Simulation summary

ScPt₂In₇ [I4/mmm, #139] / r2SCAN / DOS(E_F): 0.29 per eV per atom
La4Sn5Si2 [P2/m] / r2SCAN (remark: metallic, and in good metals electrons carry most of the heat) / K/G: 1.82 / longitudinal sound velocity v_L: 4.07 km/s / v_t: 2.29 km/s / average acoustic velocity: 2.55 km/s / Debye temperature (Θ_D): 250 K / minimum lattice thermal conductivity: 0.52 W m-1 K-1